DFT results

Formula, Symmetry, System, Theory, Optical reflectance for 589 nm light [%], Refractive index at 589 nm, Imaginary part of the refractive index at 589 nm, Refractive index at 193 nm, Imaginary part of the refractive index at 193 nm
Hf2Ti2P5, C2/m, -, r2SCAN, 45.22, 3.165, 2.401, 1.702, 2.125
CuAlF6, R-3, "neutral Va_Al defect, 32-atom cell", PBEsol, 25.46, 1.737, 1.353, 1.098, 0.012